Computed values

## Pb4Sn4S2TeSe5 in Pm
r²SCAN results
atomic volume: 28.7 Å³ per atom

## Mn$_{4}$Co$_{5}$Ni in No. 123
r²SCAN results
atomic volume: 11.5 Å³ per atom

## BaY$_{2}$S$_{3}$ in No. 12
GGA-PBEsol results
atomic volume: 23.2 Å³ per atom

## Cd$_{3}$Zn$_{3}$S$_{2}$TeSe$_{3}$ in No. 6
GGA-PBEsol results
atomic volume: 24.9 Å³ per atom

## La$_{2}$AgAs in No. 63
GGA-PBEsol results
atomic volume: 28.9 Å³ per atom

## MgHg$_{3}$O$_{2}$S$_{2}$ in No. 5
MACE-MPA-0+D3(BJ) (machine-learned potential) results
atomic volume: 20.0 Å³ per atom

## TaPt$_{8}$ in No. 139
r²SCAN results
atomic volume: 15.5 Å³ per atom

## Lu4Te3S2O2 in C2
GGA-PBEsol results
atomic volume: 23.5 Å³ per atom

## CdAl$_{4}$As$_{4}$S in No. 8
GGA-PBEsol results
atomic volume: 23.2 Å³ per atom

## Y4ScS4 in I4/m
r²SCAN results
atomic volume: 22.1 Å³ per atom

## Pb$_{4}$Bi$_{2}$IBr in No. 10
GGA-PBEsol results
atomic volume: 34.6 Å³ per atom

## CoNi5Cu10 in Cmmm
r²SCAN results
atomic volume: 11.1 Å³ per atom